Simulation summary

At the rev-vdW-DF2 level, GaAl2N2As in I-4m2 shows a mean atomic volume of 14.6 Å^3/atom.
According to PET-OMAD-S (machine-learned potential), NaAgCl2 in Amm2 has a mean atomic volume of 22.0 Å^3/atom.